Task: estimate the r²SCAN result for ZrMn₆Si₆ (space group No. 191).
Answer: calculated band-gap energy 0.0 eV

Task: estimate the r²SCAN result for Y₃Co₂Ga₉ (space group No. 71).
Answer: mean atomic volume 17 A^3/atom

Q: What does r2SCAN+U give for CoTi2O5 (space group Cmc21)?
A: The ρ is 4.22 g/cc and the energy above the convex hull of competing phases is 30 meV per atom.

Q: What does r2SCAN+rVV10 give for Gd₂Hf₂O₇(211) (space group No. 227)?
A: The γ_surf is 2.1 J m⁻².

Task: estimate the r²SCAN result for Cu₂InAlS₄(100) (space group No. 82).
Answer: γ_surf 1.1 J m⁻²

Task: estimate the r²SCAN result for TaRu3 (space group P63/mmc).
Answer: mean atomic volume 15 A^3/atom

Task: estimate the r²SCAN result for Sc₃Si₂(211) (space group No. 127) (remark: on (211), N next to Sc, H to Sc and Si).
Answer: r2SCAN activation energy for dissociation of adsorbed NH₃ 0.52 eV, E_ads(dissociated NH₃, adjacent fragments, r2SCAN) -2.20 eV and ETS(NH₃ dissociation, r²SCAN) -0.879 eV

Task: estimate the r²SCAN result for LuAgPb (space group No. 189).
Answer: modulus of elasticity in shear 34 GPa and Young's modulus (Y) 89 GPa

Q: What does r²SCAN give for ZrVCo (space group No. 38)?
A: The mean atomic volume is 15 A^3/atom.

Task: estimate the HSE06, as a correction to r2SCAN+U+rVV10 result for double perovskite Sr₂NiMoO₆(100) (space group No. 87) (remark: about 0.7 eV less on a face of like energy).
Answer: HSE06 ionization potential 6.92 eV and E_vac − EC (HSE06) 3.51 eV

Q: What does r2SCANh give for Sr₃Zr₄Sn(AsO₄)₈ (space group No. 8)?
A: The formation energy per atom is -2.3 eV per atom.

Q: What does G₀W₀@r2SCAN give for Cs3(SH)S (space group P21/c) (start: r²SCAN)?
A: The lowest direct QP gap from one-shot GW starting from r2SCAN is 3.66 eV and the G₀W₀/r²SCAN gap difference Eg(direct) − Eg(fundamental) is 0.00 eV.

Q: What does r2SCAN+rVV10 give for CsGeI₃ (space group No. 160)?
A: The net magnetization is 0.0 μB per atom.

Task: estimate the r²SCAN result for Ta₃MnRu₄(100) (space group No. 123) (remark: on the TaMnRu2 side of (100), with the saddle 0.71 eV below the gas).
Answer: activation barrier Ea for dissociative adsorption of H₂O(g) calculated with the r2SCAN functional 0.00 eV

Q: What does r²SCAN give for CaLaBi (space group No. 139)?
A: The ρ is 6.39 g/cc, the energy above the convex hull of competing phases is 5 meV per atom, the cohesive energy is 3.69 eV per atom and the electronic density of states at the Fermi level N(EF) is 0.47 per eV per atom.

Task: estimate the r2SCAN+U result for Cr₂NbO₆ (space group No. 136).
Answer: largest atomic magnetic moment 2.15 μ_B, saturation magnetic polarisation Js 0.62 T, abs(P(EF)) 100 % and E(lowest non-FM order) − E(FM) 37 meV per magnetic atom